Simulation summary

Compound & Case & Method & Remark & Result \\
\hline
α-cristobalite SiO$_2$(101) slab bearing 4.9 single silanols (≡Si-OH) per square nanometer of surface & band of the antisymmetric Ru-C stretch of C bonded to O and Ru (one mode per cell) at the reacting site before the step O-Ru(C5H5)(CO)2* + H2O → O-Ru(OH)(CO)2* + CpH (earlier: RuCpEt(CO)2 binds at O-H and loses Et as C2H6), 1.6 nm² cell & rev-vdW-DF2 & - & mean length of the stretching bonds 1.870 Å \\
process HF + Cd(OH)(SH)(H$_2$O)$_2$ → H$_2$S + CdF(OH)(H$_2$O)$_2$ in the aqueous phase & undissociated molecules at 1 mol/L in pure water, no explicit solvent & PBE0-D3(BJ)/SMD//B3LYP-D4 & checked against only a few measurements; the continuum hydrates HF too weakly & Gibbs energy of reaction at 25 °C 32.6 kJ/mol \\
all-amorphous SiO$_2$-on-InGaZnO$_4$ stack & added O atom (bonded to 3 In at 2.08 to 2.20 Å and 1 Zn at 2.09 Å; 3.6 Å into the amorphous InGaZnO4 from the interface) at interstitial O (charge -2; 3.6 Å into the amorphous InGaZnO4 from the interface) in a stack & r2SCAN ΔSCF on HSE06 geometries & atoms' shifts narrowly missed their lab check; one small model of the interface; includes a wider rearrangement of the stack & core-level O 1s binding-energy shift (relative to the mean line inside the amorphous InGaZnO4 without the defect) -1.56 eV \\
(111) surface of β-PbF$_2$ & ligand transfer F* + Si(CH3)4 → CH3* + SiF(CH3)3, which hands CH3 to a top Pb atom (originally bonded to 7 F), 1.35 nm² cell & rev-vdW-DF2//r2SCAN+rVV10 & not checked against measurements & adsorption energy before reaction (negative if bound) -0.26 eV; reaction energy (from the separated reactants to the separated products, in the surface's lowest form found) 1.49 eV \\
gas-phase ion-pair formation e⁻ + ZrCl3(hmds) → ZrCl2(hmds)⁺ (rearranged) + Cl⁻ + e⁻ & hmds: bis(trimethylsilyl)amido & ωB97M-V//ωB97X-D3(BJ) & not checked against measurements & thermochemical threshold energy at 0 K 7.02 eV \\
sapphire (aluminum(III) oxide) & fluorine-on-oxygen substitution neighboring a calcium-on-aluminum substitution, charge +1, spin 1/2, about C1 symmetry, nucleus: Al with 6 O at 1.83 to 1.98 Å, 3.28 Å from the atom with the most spin & r2SCAN on HSE06 geometries & - & quadrupole coupling eQVzz/h of ²⁷Al 3.37 MHz; net spin on the atom (in its Voronoi cell) -0.002 electrons \\
a-InGaZnO$_4$ & reaction Zn-O + H2 → Zn-H + H-O of one molecule with one Zn-O bond, at one 2.06 Å bond picked as typical, with the attacked Zn bonded to 5 O, and the leaving O to 2 Zn and 2 In at angles of 84°, 115° and 138° to the bond & transition-state theory on r2SCAN+rVV10 & not checked against measurements; a learned potential made the glass; may be several orders of magnitude too high; the search is unsure in glasses with a metal; reducing the cations instead may be far more favourable; no tunnelling or back reaction & log10 of the rate constant in s⁻¹ (once the molecule is beside the bond, 25 °C) -2.8; log10 of the rate per bond in s⁻¹ (in equilibrium with the gas at 1 bar, 25 °C) -19.3 \\
Si$_{0.5}$Ge$_{0.5}$(100)-(2×1):H (one H per dimer atom) & etch step (*Ge)(*Si)(*SiH)GeH + HF(g) → (*Ge)(*Si)GeHF + *SiH2 (HF breaking the Ge-Si dimer bond), at the Ge that starts bonded to H at 1.54, Si at 2.40, Si at 2.46 and Ge at 2.44 Å, whose 2.46 Å bond breaks, 1.22 nm² cell & r2SCAN+rVV10 & one random arrangement of the alloy & change in the cell's outward dipole (at the transition state, from the surface before the step) -0.15 e Å; Hirshfeld charge of the reacting Ge atom (at the transition state) 0.18 e; Hirshfeld charge of the reacting Si atom (at the transition state) 0.01 e; Hirshfeld charge of the reacting F atom (at the transition state) -0.16 e; Hirshfeld charge of the reacting H atom (at the transition state) 0.07 e; change in the cell's outward dipole (with the products adsorbed, from the surface before the step) -0.18 e Å \\
cubic zinc-blende ZnS with 4.17% of the cations substituted by Mg & stress-free, one quasi-random Zn46Mg2S48 cell & HSE06 on r2SCAN+rVV10 geometries & not checked against measurements & highest filled level relative to the wurtzite phase's (aligned at the anions) -0.02 eV; lowest empty level relative to the wurtzite phase's (aligned at the anions) -0.08 eV \\
SiMe3Cl adsorbed on GaN(0001), with three F for every four top Ga atoms & coverage 0.95 per nm², intact & HSE06-D3//r2SCAN+rVV10 & not checked against measurements; the slab has an unscreened polarization field; at best metastable, as a reacted form is lower in r2SCAN+rVV10; a bond of the surface opens & adsorption energy (negative if bound) -1.66 eV \\
amorphous Ga-Zn-O with Ga:Zn = 2:1 & Zn atom (bonded to 4 O; 2.63 Å from the defect) at interstitial H (charge +1; as a hydroxyl; nearest metals Ga at 2.5 Å, Zn at 2.6 Å, Ga at 3.2 Å, Zn at 3.3 Å and Ga at 3.3 Å) & r²SCAN & such values missed their lab check; a learned potential made the glass; includes a lasting rearrangement of the glass & quadrupole coupling C_Q of ⁶⁷Zn 33.9 MHz; field-gradient asymmetry η 0.59 \\
dissociation of adsorbed CHCHNH into CHCHN* and H* on Al-terminated Ni$_2$Al$_3$(10$\bar{1}$1) & - & optB88-vdW//rev-vdW-DF2 & the same calculation in rev-vdW-DF2 missed its lab check & activation barrier from the adsorbed reactant 1.72 eV \\